Compound  Symmetry  Case  experiment  Functional  Computed band gap [eV]
P3Se3O2  I4/mmm  -  -  rev-vdW-DF2  0.00
cobalt digermanide (CoGe2)  C2/m  biaxial ε_∥ = +2%, (001) plane  unstrained CoGe2 (phase not stated): band gap = 0 eV (metallic, no gap)  HISS  0.00